Calculated properties

hexagonal HfN<sub>2</sub>W (space group P-6m2), neutral interstitial O atom, 36-atom supercell, elemental reference states by PBE -> defect formation energy 2.28 eV
orthorhombic NbSi<sub>4</sub>Ti (space group Amm2), neutral Nb-on-Ti antisite, 30-atom supercell, elemental reference states by PBEsol -> defect formation energy 0.59 eV
CuPt-ordered In2AsSb (space group R3m), neutral As-on-In antisite (next to 1 As and 3 Sb), 28-atom cell, from the pure elements by PBEsol -> defect formation energy 1.05 eV
monoclinic Co<sub>3</sub>NiSi<sub>8</sub> (space group C2/m), neutral Co vacancy (site 2 of 2), 36-atom supercell, elemental reference states by PET-OMat-S (machine-learned potential) -> defect formation energy 2.29 eV
orthorhombic GeO<sub>8</sub>Si<sub>2</sub>Sn (space group Imm2), neutral Si vacancy (site 1 of 2), 36-atom supercell, elemental reference states by PBEsol -> defect formation energy 14.00 eV
CrCS (space group Pmn21), neutral Cr vacancy, 24-atom cell, from the pure elements by r²SCAN (remark: doubtful: it includes the strain energy of another functional's geometry) -> defect formation energy 1.28 eV
tetragonal As<sub>2</sub>LaRu<sub>2</sub> (space group I4/mmm), neutral La-on-Ru antisite, 25-atom supercell, elemental reference states by PET-OMat-S (machine-learned potential) -> defect formation energy 2.22 eV
HgIn (space group R-3m), neutral N interstitial, 32-atom cell, Hg-rich by LAK (remark: doubtful: it includes the strain energy of another functional's geometry) -> defect formation energy 1.11 eV
hexagonal C<sub>2</sub>SiW (space group P6<sub>3</sub>mc), neutral interstitial H atom, 32-atom supercell, elemental reference states by LAK (remark: doubtful: it includes the strain energy of another functional's geometry) -> defect formation energy -0.13 eV
rhombohedral MgO<sub>3</sub>Zn<sub>2</sub> (space group R3), neutral Mg vacancy (site 1 of 2), 24-atom supercell, elemental reference states by PBEsol -> defect formation energy 8.22 eV
LiGaS2 (space group Pna21), neutral Li-on-S antisite (site 1 of 2), 32-atom cell, from the pure elements by SevenNet-0 (machine-learned potential) -> defect formation energy 1.30 eV
monoclinic CoNi<sub>3</sub>Si<sub>4</sub> (space group Pm), neutral Co-on-Si antisite (site 1 of 4), 32-atom supercell, elemental reference states by PBEsol -> defect formation energy 2.65 eV
rhombohedral Au<sub>3</sub>K<sub>3</sub>Sb<sub>2</sub> (space group R-3m), neutral K vacancy (14-fold site), 32-atom supercell, elemental reference states by MACE-MPA-0 (machine-learned potential) -> defect formation energy 1.12 eV
hexagonal diamond Si (space group P6<sub>3</sub>/mmc), neutral lattice vacancy, 36-atom supercell, elemental reference states by optB86b-vdW (remark: doubtful: it includes the strain energy of another functional's geometry) -> defect formation energy 3.31 eV [observed: Si (Fd-3m): vacancy formation energy 4 eV (single crystal, approximate value, deduced from VH4 complex concentration, quenching of hydrogen-doped samples)]
Al3PAs2 (space group Cc), neutral P vacancy, 36-atom cell, from the pure elements by PBEsol -> defect formation energy 4.06 eV
trigonal Mo<sub>4</sub>STe<sub>7</sub> (space group P3m1), neutral Te vacancy (site 3 of 7), 36-atom supercell, elemental reference states by rev-vdW-DF2 -> defect formation energy 2.58 eV
defect chalcopyrite Ga<sub>2</sub>S<sub>4</sub>Zn, neutral S self-interstitial, 35-atom supercell, elemental reference states by r2SCAN+rVV10 (remark: doubtful: it includes the strain energy of another functional's geometry) -> defect formation energy 1.87 eV
trigonal Hf<sub>3</sub>Se<sub>7</sub>TaTe (space group P3m1), neutral Se vacancy (site 1 of 7), 36-atom supercell, elemental reference states by SevenNet-l3i5 (machine-learned potential) (remark: doubtful: it includes the strain energy of another functional's geometry) -> defect formation energy 2.83 eV
Si5C2Ge3 (space group Cm), neutral Si vacancy (site 4 of 5), 30-atom cell, from the pure elements by PBEsol (remark: doubtful: a label or description may not fit the structure that was computed) -> defect formation energy 1.50 eV
trigonal As<sub>2</sub>Ga<sub>3</sub>P (space group P3m1), neutral P-on-Ga antisite (site 3 of 6), 36-atom supercell, elemental reference states by MACE-MPA-0 (machine-learned potential) -> defect formation energy 1.91 eV
Sn2Si3 (space group R3m), neutral Si vacancy (site 2 of 6), 30-atom cell, Si-rich by PBEsol -> defect formation energy 1.68 eV
tetragonal C (space group I4<sub>1</sub>/amd), neutral lattice vacancy, in-plane strain: -1% biaxial, plane: (001), cell size: 32 atoms, μ<sub>i</sub> = μ<sub>i</sub>(pure element) by PBE (remark: doubtful: it includes the strain energy of another functional's geometry) -> defect formation energy 6.44 eV [observed: C (graphite, P63/mmc): vacancy formation energy 7 eV (experimental estimate)]
beta-N<sub>4</sub>Si<sub>3</sub>, neutral Si vacancy, Si-rich environment, 28 atoms per supercell by PBEsol -> defect formation energy 11.91 eV
bixbyite In<sub>2</sub>O<sub>3</sub> (space group Ia-3), neutral In vacancy (site 1 of 2), In-rich environment, 40 atoms per supercell by r²SCAN -> defect formation energy 9.97 eV